LAK on r2SCAN geometries gives an H atom (of a hydroxyl; nearest O at 0.969 and 2.12 Å; its O has Zn at 1.98 Å (which has 4 O), In at 2.23 Å (6 O), In at 2.27 Å (6 O)) at an O vacancy holding two H (charge +2; as one H on metal and a hydroxyl; the missing O was bonded to 3 In and 1 Zn; nearest metals In at 2.1 Å, In at 2.1 Å, In at 2.6 Å, Zn at 2.9 Å and In at 3.2 Å) in a-In-Zn-O (cation ratio In:Zn = 2:1) (remark: such values missed their lab check, which had only other elements; a learned potential made the glass) a quadrupole coupling C_Q of ²H of 0.290 MHz and a field-gradient asymmetry η of 0.04.

LAK on r2SCAN geometries predicts that an H atom (of a hydroxyl; nearest O at 0.976 and 2.17 Å; its O has Ga at 1.88 Å (which has 4 O), Ga at 1.94 Å (5 O)) at interstitial H (charge +1; as a hydroxyl; nearest metals Ga at 2.4 Å, Ga at 2.5 Å, Ga at 3.0 Å, Ga at 3.1 Å and Ga at 3.2 Å) in amorphous Ga₂O₃ (remark: such values missed their lab check, which had only other elements; a learned potential made the glass) has a quadrupole coupling C_Q of ²H of 0.263 MHz and a field-gradient asymmetry η of 0.09.